Simulation summary

ωB97M-V//r²SCAN+rVV10 gives the etch step (*O)2SiF(OH) + HF(g) + NH3(g) → (*O)SiF2(OH) + *OH + NH3(g) (HF breaking the Si-O back bond, with NH3 as the proton's relay) on a-SiO2 surface, OH coverage 4.1 nm⁻² (reactant-state bonds at one Si centre: r(Si–F) = 1.59 Å, r(Si–O) = 1.59/1.61/1.63 Å, cell area = 1.45 nm²) (remark: not checked against measurements; a better way to the gas may need less; one patch of a glass that a learned potential made; one site of one small amorphous model; the reference surface relaxed to a lower form; the surface is metastable, as it has a lower form) a desorption energy of the gaseous product of 0.72 eV.